TiCo7 in Fm-3m by PBEsol+DMFT at 600 K with a fixed double counting, paramagnetic → DMFT-calculated electronic gap of the paramagnet 0.0 eV, m*/m_band (DMFT) 1.86, DMFT-calculated electronic heat capacity coefficient per f.u. 56.2 mJ/(mol K²), highest DMFT-calculated instantaneous local moment along the quantization axis 1.62 Bohr magnetons, largest long-lived local moment along one axis in paramagnetic DMFT 0.60 Bohr magnetons
TiIrZn in P-3m1 by r²SCAN+DMFT at 600 K with a fixed double counting, paramagnetic → DMFT-calculated electronic gap of the paramagnet 0.0 eV, m*/m_band (DMFT) 1.06, DMFT-calculated electronic heat capacity coefficient per f.u. 1.5 mJ/(mol K²), instantaneous local moment (DFT+DMFT) 1.573 Bohr magnetons, DMFT persistent local moment 0.06 Bohr magnetons
LiBa2Fe2N3 in C2/c, double counting: fixed, bands: pbesol, kelvin: 600 by PBEsol+DMFT at 600 K with a fixed double counting, paramagnetic → DMFT-calculated electronic gap of the paramagnet 0.0 eV, largest long-lived local moment along one axis in paramagnetic DMFT 2.29 Bohr magnetons, highest DMFT-calculated instantaneous local moment along the quantization axis 2.599 Bohr magnetons
NiAs-type titanium monoantimonide, double counting: fixed, bands: r2scan, kelvin: 600 by r²SCAN+DMFT at 600 K with a fixed double counting, paramagnetic → DMFT-calculated electronic gap of the paramagnet 0.0 eV, m*/m_band (DMFT) 1.30